r2SCAN+D3(BJ) run on In3Ga3Se4Te2 in Cm finished: harmonic average of the effective mass of holes over crystal directions = 0.273 m_e
rVV10 run on SiBiTe3 in R-3 finished: harmonic average of the effective mass of holes over crystal directions = 0.254 m_e, Hill-averaged shear modulus G_H = 13.57 GPa, E_Hill = 34.72 GPa, elastic stiffness coefficient c11 = 59.24 GPa, elastic stiffness coefficient c12 = 19.72 GPa
TASK run on ordered Ga0.2Al0.8N in Immm finished: harmonic average of the effective mass of holes over crystal directions = 0.666 m_e
TM run on HfGeSi2O8 in Cmm2 finished: harmonic average of the effective mass of holes over crystal directions = 1.688 m_e
DFT (LDA) run on Hf3S5Te in P31m, sheet, 4 layers finished: harmonic average of the effective mass of holes over crystal directions = 0.221 m_e
DFT (r2SCAN) run on ordered K0.5Rb0.5AgO2 in Amm2 (remark: doubtful) finished: harmonic average of the effective mass of holes over crystal directions = 3.955 m_e
rVV10 run on uranyl fluoride (UO2F2) in R-3m, 2D sheet, 4-layer stack finished: harmonic average of the effective mass of holes over crystal directions = 7.024 m_e
DFT-PBEsol run on RbAlSe2 in C2/c finished: harmonic average of the effective mass of holes over crystal directions = 1.087 m_e, Hill-averaged shear modulus G_H = 7.77 GPa, E_Hill = 19.94 GPa, maximum zone-centre vibrational frequency of the computational cell = 435.2 1/cm, median optical transition energy = 6.075 eV, VRH Poisson's ratio = 0.283
DFT (LDA) run on β-rubidium silanide finished: harmonic average of the effective mass of holes over crystal directions = 0.979 m_e
DFT-PBEsol run on ordered Mg0.5Zn0.25Hg0.25Se0.5Te0.5 in Amm2 finished: harmonic average of the effective mass of holes over crystal directions = 0.219 m_e, Hill-averaged shear modulus G_H = 15.31 GPa, E_Hill = 41.27 GPa, maximum zone-centre vibrational frequency of the computational cell = 284.8 1/cm, energy of mixing ΔE_mix (reference states: Zn3HgSe2Te2 and Mg3HgSe2Te2, both in space group Amm2) = 10.89 meV per atom, VRH Poisson's ratio = 0.348
PBEsol+D3(BJ) run on Cd3Zn2Se2Te3 in Imm2 finished: harmonic average of the effective mass of holes over crystal directions = 0.132 m_e
r2SCAN+D3(BJ) run on uranyl metaborate (UB2O6) in C2/c (remark: doubtful: differences from other cells or methods may come from unequal k-meshes, smearings or other settings) finished: harmonic average of the effective mass of holes over crystal directions = 4.769 m_e